First-principles data

- BaNpTcO6 in P312: r2SCAN+U field gradient Vzz (Ba) -11.9 ×10²¹ V/m², field gradient's asymmetry (Ba) 0.00, quadrupole coupling size (Ba) 68.0 MHz, highest NQR line (Ba) 34.0 MHz, field gradient Vzz (Tc) 0.40 ×10²¹ V/m², field gradient's asymmetry (Tc) 0.00
- Ca2Cu3AgAs4 in P-4m2: r2SCAN colour CIELAB (L*) 68, colour CIELAB (a*) -4, colour CIELAB (b*) -1, colour CIELAB (C*) 4
- Ca4MgPd5 in P4/mmm: r2SCAN resistivity times mean free path along worst axis 20.7 ×10⁻¹⁶ Ω m²
- Ti2Mn3Si in P6_3/mmc: r2SCAN site moments (Ti) -0.55 μB